AlC2Nb2W (P6_3mc, hexagonal), neutral Al-on-W antisite, 48-site supercell, all Δμ = 0 relative to the elemental phases by r²SCAN+SOC -> formation energy 0.46 eV
ordered SbSe0.5S1.5 (Cm, monoclinic) by rVV10 -> volume 25.6 Å³ per atom
AlGe4In3O14 (R-3m, rhombohedral) by HSE06 hybrid DFT (remark: doubtful: the cell and its end members may not have kept one structure) -> energy of mixing from In2Ge2O7 and Al2Ge2O7 in the Fd-3m structure -6.088 meV/atom
(100)-oriented AsNi5Zn2 surface (I4/mmm, tetragonal), 7.2 Å slab by HSE06 hybrid DFT (remark: doubtful: it includes the strain energy of another functional's geometry) -> surface energy 1.57 J/m²
V3W (Fm-3m, cubic), neutral vacancy on the vanadium sublattice (next to 8 V), 32-atom supercell, W-rich conditions by PET-OMat-S (machine-learned potential) -> formation energy 2.63 eV
BaCuPS4 (I-4, tetragonal) by PET-OMat-S (machine-learned potential) -> elastic constant C44 8.54 GPa, Poisson's ratio (Hill average) 0.363, longitudinal speed of sound in a polycrystal 3.744 km/s, transverse speed of sound in a polycrystal 1.735 km/s, elastic Debye temperature 194.2 K
CaIrIn2 (Cmcm), (010) surface, 10.4 Å film by GAM -> work function 2.70 eV
ordered Sn0.6Ge0.4 (Imma, orthorhombic) by PET-OMAD-S (machine-learned potential) -> formation energy 0.05 eV per atom
AcLaRb2Se4 (P2/m, monoclinic) by DFT (PBEsol) -> computed widest gap near the Fermi level 2.255 eV, computed gap between filled and empty levels 2.255 eV
AgCu2In8Ni (C222, orthorhombic), Li at the Cu position (next to 8 In and 2 Ni), substituted fraction x = 1/6 by r2SCAN meta-GGA -> density of states within about 0.4 eV of the Fermi level 0.381 states/eV per atom
Al5As3Sb2 (R3m), neutral As vacancy (site 2 of 3), 40-atom cell by mBEEF -> computed gap between filled and empty levels 0.000 eV
(100)-oriented SeZn surface (Pmmn, orthorhombic), 4.0 Å slab by DFT (PBEsol) -> computed band gap 2.52 eV; vs experimental value: bulk SeZn (phase not stated): band gap = 2.7 eV (300 K, direct; zincblende and wurtzite not distinguished)